Simulation summary

According to r²SCAN+rVV10, the (111) surface of Th<sub>3</sub>TlC in Pm-3m, no. 221 has a surface energy of 1.5 J/m2.

At the DFT (r2SCAN) level, the (10-1) surface of Na<sub>2</sub>Ca<sub>3</sub>Si<sub>3</sub>O<sub>10</sub> in C2/c, no. 15 shows a surface energy of 0.9 J/m2.

According to DFT (r2SCAN), the (110) surface of LiPdGa<sub>2</sub> in Fm-3m, no. 225 has a surface energy of 0.8 J/m2.

At the r²SCAN+D4 level, the (10-2) surface of TaNbS<sub>4</sub> in Pm, no. 6 (remark: may be polar) shows a surface energy of 0.6 J/m2.

At the DFT (r2SCAN) level, the (01-12) surface of LaB<sub>2</sub>C in R-3m, no. 166 shows a surface energy of 1.2 J/m2.

According to DFT (r2SCAN), the (0001) surface of Pd<sub>2</sub>InSe<sub>3</sub> in P-3m1, no. 164 has a surface energy of 0.3 J/m2.

At the r²SCAN+U level, the (101) surface of Ca<sub>2</sub>MnF<sub>6</sub> in I4/mmm, no. 139 shows a surface energy of 0.6 J/m2.

According to r²SCAN+rVV10, the (001) surface of In5As3S3 in Cm (remark: may be polar) has a surface energy of 0.7 J/m2.